First-principles data

monoclinic HfO2(001) after fluorination, with 7.6 F atoms/nm² in bridge sites, surface Hf atom (bonded to 4 O and 2 F, and to N of the adsorbate; 1.1 Å below the adsorbate-free surface's top heavy atom) beside intact adsorbed NF3, surface coverage 0.95 nm⁻² / PBEsol ΔSCF on r2SCAN+rVV10 geometries (remark: its lab check passed, but had no case like this; one of several forms of this termination; the surface is metastable, as it has a lower form; its calibration, in a metal, may not carry over; at best metastable, as a reacted form is lower; less sure for a transition metal in a compound) / Hf 4f7/2 BE (vs. E_vac of the adsorbate-free surface, one-point calibration to experiment) 22.29 eV
α-cristobalite SiO2(101) with 4.9 single silanols per nm², band of the bend of OH bonded to Si (mixed with the bend of OH bonded to B; one mode per cell) at the reacting site after the step B-O-H* + Hf(NMe2)4 → B-O-Hf(NMe2)3* + HNMe2 (earlier: BCl3 binds at O-H and loses Cl as HCl, then H2O replaces the grafted group's Cl with OH, releasing HCl (twice)), 1.6 nm² cell / r2SCAN+rVV10 (remark: such values missed their lab check in r2SCAN+rVV10; the product may have lower forms) / band position (harmonic approximation) 1088 cm⁻¹